Crystal & Symmetry & System & Method & Result \\
\hline
GeCSi14 & Pm & - & GFN1-xTB (tight binding) & speed of sound (longitudinal, polycrystalline) 7.189 km s⁻¹; aggregate shear-wave velocity V$_{S}$ 3.383 km s⁻¹; Debye characteristic temperature from elastic data 414.5 K \\
MoSSe & P3m1, trigonal & neutral missing selenium atom (site 4 of 4), 36-atom supercell, referenced to the pure elements & MACE-MPA-0+D3(BJ) (machine-learned potential) & formation energy 2.67 eV \\
TiWAl6 & P4/mmm & neutral Ti-on-W antisite, 32-atom cell, from the pure elements & DFT (PBE) & formation energy -1.22 eV \\
AgCu & R-3m & (11-20) surface, 9.6 Å film & r2SCAN meta-GGA & WF 4.12 eV \\